DFT results

Within DFT-LDA, Mg25Sn2Te27 (Cm, #8) (pair in the close arrangement) is found to have a calculated largest energy gap near the Fermi level of 1.078 eV and a calculated ε(lowest unoccupied) − ε(highest occupied) of 1.078 eV.
Within r2SCAN meta-GGA, Co substituting for Cu (site 2 of 2) in Cu2NiSnO4 (P2/m) (25% Co) is found to have a net spin magnetic moment per cell of 6 μ_B and a max. atomic spin moment m_s of 1.918 μ_B.
a (11-20)-oriented CaCu3 surface (R-3m, #166) (d_slab = 4.1 Å) was studied in optB88-vdW (remark: doubtful), where its DOS within ~0.2 eV of E_F equals 0.364 states/eV per atom.
a (100)-oriented ordered GaAs0.8Sb0.2 surface (I-4, #82) (d_slab = 18.2 Å) was studied in sX-LDA, where its IP equals 5.01 eV.
Hf4CoBi2 (C2/c, #15) was studied in vdW-DF2, where its DOS within ~0.4 eV of E_F equals 0.781 states/eV per atom.
Within r2SCAN meta-GGA, a neutral Ca vacancy (site 3 of 3) in BaCa6Mg2 (P4/mmm) (36-atom cell, from the pure elements) is found to have a formation enthalpy of 1.14 eV.
The (010) surface of Ag4Al3 (Cm) (7.4 Å film) was studied in r2SCAN meta-GGA, where its DOS within ~0.2 eV of E_F equals 0.297 states/eV per atom.
Within r²SCAN+SOC, Ti2W2CN (I-4m2, #119) (remark: doubtful: it includes the strain energy of another functional's geometry) is found to have an enthalpy of formation of -0.62 eV atom⁻¹.
Within RPA@r²SCAN, V2MoRuCN (C2, #5) is found to have an E_mix (ref. Mo3RuCN and V3RuCN, both Imm2) of -11.61 meV per atom.
Within HSE06 hybrid DFT, TaPd6Zn (P4/mmm, #123) is found to have a volume per atom of 14.9 A^3/atom.
Within GAM, a neutral iridium vacancy in IrB3 (P-6m2, #187) (supercell size: 72 atoms, chemical potential limit: Ir-rich) (remark: doubtful) is found to have a formation enthalpy of 1.47 eV.
Mg2Sc2Ag3Zn (P-4m2, #115) was studied in r²SCAN+SOC, where its DOS within ~0.4 eV of E_F equals 0.545 states/eV per atom.
Within optB88-vdW, the neutral tin self-interstitial in ordered Sn0.5Ge0.5O (P4/nmm, #129) (32-atom cell, chemical potentials of the pure elements) (remark: doubtful: it includes the strain energy of another functional's geometry) is found to have a formation enthalpy of 5.60 eV.
Within r²SCAN+rVV10, Al3Sc6InGa2N12 (P-1, #2) (remark: doubtful) is found to have an electron band mass of 0.47 m0.
Within GAM, neutral nickel in an interstitial position in 6H-perovskite Ba3CaRu2O9 (30-atom cell, chemical potentials of the pure elements) (remark: not the ground state; doubtful: it includes the strain energy of another functional's geometry) is found to have a formation enthalpy of 2.68 eV.
Hf2AgZn2 (P4/mbm) was studied in MS-B86bl, where its DOS within ~0.4 eV of E_F equals 0.599 states/eV per atom.
Within r²SCAN+D3(BJ), neutral oxygen in an interstitial position in Ca3CuIn3Si2 (P31m, #157) (27-atom cell, chemical potentials of the pure elements) is found to have a formation enthalpy of -3.65 eV.
a (10-10)-oriented Hf6AlAs2 surface (P-62m, #189) (d_slab = 6.3 Å) was studied in r2SCAN meta-GGA, where its mean nearest-neighbor separation equals 2.729 Å, its z_max − z_min of the slab's atomic positions equals 4.534 Å and its closest atom–atom distance equals 2.683 Å.
a (010)-oriented BaS3 surface (Aea2, #41) (d_slab = 8.6 Å) was studied in PBEsol+D3, where its E_vac − E_CBM equals 3.08 eV.
Substitutional gold on the palladium site (site 1 of 2) in D022 NbPd3 (substitution level 1/27) was studied in SevenNet-l3i5 (machine-learned potential), where its substitutional energy equals 0.37 eV.
Within optB86b-vdW, the (101) surface of TaRh2 (I41/amd) (7.6 Å film) is found to have a DOS within ~0.2 eV of E_F of 0.749 states/eV per atom.
a (10-10)-oriented Ta10Ge7 surface (P-31m, #162) (d_slab = 13.4 Å) was studied in HSE06 hybrid DFT (remark: doubtful: it includes the strain energy of another functional's geometry), where its surface formation energy equals 2.01 J/m².
Within r²SCAN+rVV10, a two-dimensional (2D) nanosheet of PbBi2Po4 (R-3m, #166) (1 layer thick) is found to have an IP of 5.05 eV.
Substitutional hydrogen on the oxygen site in BaCu2O2 (I41/amd, #141) (12.5% H-doped) was studied in r2SCAN meta-GGA, where its unit-cell parameter a equals 5.725 Å, its lattice parameter c equals 10.09 Å, its mean dopant–neighbour distance over the 2 closest atoms equals 1.665 Å and its relative change in volume per atom equals 0.339 %.
Substitutional bromine on the tellurium site (site 1 of 2) in Hf4SnSe8Te2 (P3m1, #156) (substitution level 1/6) was studied in r²SCAN+D3(BJ), where its DOS within ~0.4 eV of E_F equals 0.176 states/eV per atom.
a (11-20)-oriented ordered K0.8Na0.2At surface (R-3m, #166) (d_slab = 7.5 Å) was studied in HSE06 hybrid DFT, where its calculated E_g (direct) equals 3.431 eV.
Substitutional iridium on the tantalum site (next to 3 N and 3 O) in TaNO (C2/m, #12) (substitution level 1/12) was studied in DFT-LDA (remark: doubtful: it includes the strain energy of another functional's geometry), where its substitutional energy equals 7.82 eV.
Ag2SnS2Te (Cmc21) was studied in r2SCAN meta-GGA, where its electron band mass equals 0.09 m0.
Au2ZnAgPd4In4 (Cm, #8) was studied in r2SCAN meta-GGA, where its DOS within ~0.4 eV of E_F equals 0.296 states/eV per atom.
Within HSE06 hybrid DFT, ordered Sr0.5Ca1.5Si0.75Ge0.25 (Pm, #6) is found to have an enthalpy of formation of -0.51 eV atom⁻¹.
Sr3Ag8Sn (Cm, #8) was studied in BEEF-vdW, where its DOS within ~0.4 eV of E_F equals 0.422 states/eV per atom.
Within r²SCANh, a neutral lithium vacancy in LiCd2GaS4 (I-42m, #121) (32-atom supercell) is found to have a calculated largest energy gap near the Fermi level of 2.583 eV, a calculated ε(lowest unoccupied) − ε(highest occupied) of 0.000 eV, a net spin magnetic moment per cell of 0.999 μ_B and a max. atomic spin moment m_s of 0.135 μ_B.